First-principles data

Crystal & Case & Method & Remark & Result & measured \\
\hline
otherwise hydrogen-terminated Si(001) 2x1 surface & reaction SiH3CH3(g) → SiH3* + CH3* (dissociative adsorption; SiH3 goes to the Ge atom and CH3 to the Si atom) at neighbouring atoms of two dimers in one row (bare Si and bare Ge), 2.36 nm² simulation cell & transition-state theory on r²SCAN+rVV10 & this method missed its lab check on barriers & base-10 logarithm of the per-site rate (s⁻¹, per free site) of barrier crossing from the gas at 1 Torr and 400 °C -3.3; base-10 logarithm of the per-site rate (s⁻¹, per free site) of barrier crossing from the gas at 1 Torr and 600 °C -2.1; base-10 logarithm of the per-site rate (s⁻¹, per free site) of barrier crossing from the gas at 1 Torr and 800 °C -1.3; base-10 logarithm of the per-site rate (s⁻¹, per free site) of barrier crossing from the gas at 1 Torr and 1000 °C -0.8; log10 of the surface reaction rate constant in s⁻¹, starting from the adsorbed state, at 400 °C 4.0; log10 of the surface reaction rate constant in s⁻¹, starting from the adsorbed state, at 600 °C 5.9 & - \\
fluorite-type NbH2 & - & RPBE & - & unit-cell parameter a 4.581 Å & a = 4.56 Å (fluorite) \\
single W atom on Se-deficient freestanding monolayer 1T-PtSe2, with a closest pair of Se atoms removed from the top and bottom surfaces & - & r²SCAN+rVV10 & this method missed its lab check; a lower state that displaces an atom of the sheet isn't counted & binding energy at the most stable site, relative to the free atom (positive = bound) 6.24 eV; adsorption energy at the most stable site relative to bulk W, negative if more stable than the bulk 2.12 eV & - \\
amorphous oxide with a metal composition of In:Ga:Zn = 1:2:1 & Ga atom (bonded to 5 O; 3.88 Å from the defect) at interstitial H (charge -1; as a hydroxyl; nearest metals Ga at 2.5 Å, Ga at 2.6 Å, Ga at 2.6 Å, In at 2.7 Å and Ga at 3.4 Å) & HSE06 on r²SCAN geometries & such values missed their lab check; a learned potential made the glass; metals trap two of the electrons, and in HSE06 such forms are almost never as stable as charge +1; includes a lasting rearrangement of the glass; the sign means little, as η is near 1 & C_Q(⁷¹Ga) 10.4 MHz & - \\
gas-phase ion-pair formation e⁻ + Si(OH)(OtBu)3 → Si(OH)(OtBu)2⁺ + OtBu⁻ + e⁻ & - & ωB97M-V//ωB97X-D3(BJ) & not checked against measurements & thermodynamic energy threshold E_thr at 0 K 9.35 eV & - \\
substrate-free Hf0.5Zr0.5O2 film with a thickness of 8 cation layers, cut parallel to the (111) plane of the polar Pca21 crystal & [001] polar axis, Hf and Zr on alternating atomic planes, pristine surfaces & r²SCAN+rVV10 & not checked against measurements & interlayer separation Δz between cation planes 7 and 8 (plane 1 at the positive polar surface) 2.951 Å & - \\
the third transition state in the aqueous cleavage of the Si-Si bond of Si(SiH3)(OH)2-SiH3 (a cluster model of silicon) by water (helped by F⁻) & 3 further explicit waters, etchant at 1 mol/L, associative path; at this point: 2 H transfers & ωB97M-V/SMD//B3LYP-D4 & - & net atomic charge of the silicon centre from intrinsic atomic orbitals 1.53 e; IAO atomic charge on the departing Si atom -0.07 e & - \\
SiH4 adsorbed on α-cristobalite SiO2(101) with 4.9 NH2 per nm² & coverage 0.61 per nm², intact & HSE06-D3//r²SCAN+rVV10 & not checked against measurements; the surface is metastable, as it has a lower form & ΔE_ads (negative means binding) -0.29 eV & - \\